First-principles data

Compound & Space group & System & Method & Remark & Result & experimental value \\
\hline
Ge$_{5}$Si$_{7}$ & P3m1 & neutral Ge$_{Si}$ (site 4 of 7), cell size N$_{atoms}$ = 48 & PW91 & doubtful: the k-points may have missed a band edge, or a crossing of bands & calculated widest gap near the Fermi level 0.436 eV; calculated gap between filled and empty levels 0.436 eV & - \\
ordered Mg$_{0.5}$Zn$_{0.5}$O(11-20) surface & R3m & 8.2-Å-thick slab & DFT-PBE & - & ionization potential 5.53 eV & - \\
HCdOCl & P6$_{3}$mc & - & DFT-PBEsol & - & formation energy -1.16 eV per atom & formation enthalpy -119 kcal/mol, or -1.29 eV/atom (298 K) \\
Ga$_{3}$PAsSb(11-20) surface & P3m1 & 4.1-Å-thick slab & DFT-PBE & - & electron affinity 3.47 eV & - \\
titanium monosilicide (TiSi) & Cmmm & (010) face, 12.5-Å-thick slab & MACE-MPA-0 (machine-learned potential) & - & surface energy 1.22 J/m² & - \\
Nb4As3P & Cm & C substituting for P, 1 in 6 & DFT-r2SCAN & - & substitution energy 2.72 eV & - \\
Ge$_{6}$SiC & P3m1 & - & DFT-PBE & - & lattice constant a 3.857 Å; lattice constant c 12.70 Å; density 4.828 g/cm³; mean distance to the nearest neighbour 2.289 Å; shortest distance between two atoms 1.999 Å & - \\
Ge3Si3N8 & P-6 & neutral Si-on-Ge antisite, 28-atom cell, from the pure elements & PET-MAD-S 1.6+D3(BJ) (machine-learned potential) & - & formation energy -2.58 eV & - \\
TaNbC & P3m1 & neutral Ta$_{i}$, cell size N$_{atoms}$ = 27 & DFT-r2SCAN & - & largest shift of a host atom 2.098 Å & - \\
antifluorite sodium oxide(111) surface & - & 9.6-Å-thick slab & DFT (LDA) & - & electron affinity 1.75 eV & - \\
Co$_{3}$Ni$_{2}$Si$_{10}$(100) surface & C2/m & 11.0-Å-thick slab & DFT-PBE & - & density of states within about 0.2 eV of the Fermi level 0.373 states/eV per atom & - \\
ordered Ge$_{0.5}$Si$_{0.5}$O$_{2}$ & P2/c & - & DFT-PBE & - & lattice constant a 4.252 Å; lattice constant b 5.248 Å; lattice constant c 4.673 Å & - \\
rhombohedral Sb₂SSeTe & No. 160 & two-dimensional crystal, 1 layer thick & HSE06@PBE & doubtful & electron affinity 4.22 eV & - \\
ordered Si$_{0.25}$Ge$_{0.75}$O$_{2}$ & P3 & - & DFT-PBE & doubtful: the cell and its end members may not have kept one structure & energy of mixing from SiO2 and GeO2 in the P6322 structure 6.928 meV/atom & - \\
Sb$_{2}$SeTe$_{2}$ & - & freestanding sheet, at an in-plane biaxial strain of +1.2% & DFT-PBE & - & electron affinity 4.57 eV & - \\
ordered CuIn$_{0.5}$Ga$_{0.5}$O$_{2}$ & Pmma & neutral V$_{Cu}$ (site 2 of 2), cell size N$_{atoms}$ = 32 & DFT-HSE06 & doubtful & net spin moment of the cell 0.111 μB; largest spin moment on one atom 0.334 μB & - \\